When the reaction Rh(EtCp)(CO)2* → Rh(EtCp)(CO)* + CO* on Rh(111) precovered with 1.3 (EtCp) per nm² (1.57 nm² cell) is calculated with rev-vdW-DF2 (remark: this method missed its lab check on clean surfaces' barriers), the E_TS − E_IS, with the adsorbed reactant as initial state is 0.07 eV and the E_a,app (from the gas-phase reactant) is -3.37 eV. We ran ωB97M-V/SMD//B3LYP-D4 on the aqueous oxidation of the Ge-Si bond of GeH(SiH3)(OH)-SiH3 (a cluster model of SiGe) by ClO⁻ (3 further explicit waters, etchant at 1 mol/L, multistep oxidation) (remark: this method missed its lab check) and found that its relative Gibbs energy of the pre-reactive complex (25 °C, separated reactants as zero) is 21.6 kJ mol⁻¹, its ΔG‡(TS1) vs. separated reactants (Si–O formation, 25 °C) is 39.9 kJ mol⁻¹, its ΔG(INT) vs. separated reactants (bond intact, 25 °C) is 32.2 kJ mol⁻¹, its Gibbs energy of the second transition state relative to the separated reactants (Ge-O forms, Ge-Si breaks and O-Cl breaks, 25 °C) is 44.9 kJ/mol and its product-complex free energy at 25 °C, referenced to the free reactants is -410.1 kJ mol⁻¹. When a Ti_W center in WC [#187] (rich limits set by the pure elements or spontaneous vacancies, ignoring other compounds) is calculated with PBEsol on r²SCAN geometries (remark: not checked against measurements; may not be converged with the cell's size), the Ti impurity formation energy in the W-rich limit, referenced to bulk Ti is 0.16 eV and the Ti impurity formation energy in the C-rich limit, referenced to bulk Ti is -0.33 eV. When Ir(CH2CHCH2)(CO)3 adsorbed on Ir(211) precovered with 7.7 NH per nm² (1.82 nm² cell) is calculated with rev-vdW-DF2 (remark: an adsorbed state may be short-lived; it may split as it lands), the q_Bader(ads) is -0.67 e, the ΔΦ (after minus before adsorption) is 0.62 eV and the highest harmonic vibrational frequency of the adsorbate is 3091 cm^-1.